Computed values

When undoped Mg2SiO4 (forsterite, Pnma) is measured, the band gap is 8.7 eV (300 K, normal-incidence specular reflectance). According to DD-RSH-CAM, a Se substitutional on Mg (SeMg) (6-fold site) in Mg2SiO4 (space group Cmc2_1, #36) (1 out of 20) has a theoretical largest gap near EF of 6.072 eV and a theoretical E_gap (HOMO-LUMO) of 6.072 eV.
At the r2SCAN+rVV10 level, MnHgO3 (space group R-3, #148) shows a theoretical largest gap near EF of 1.329 eV and a theoretical E_gap (HOMO-LUMO) of 1.329 eV.
At the HSE06 level, Co2IrTi3 (space group P-3m1, #164) (remark: doubtful: it includes the strain energy of another functional's geometry) shows a formation energy per atom of -0.77 eV per atom.
At the vdW-DF level, a neutral La vacancy (VLa) in InZn3Pd4La2 (space group P-4m2, #115) (supercell size: 30 atoms, reference: pure elements) (remark: doubtful: it includes the strain energy of another functional's geometry) shows a defect formation energy of 3.16 eV.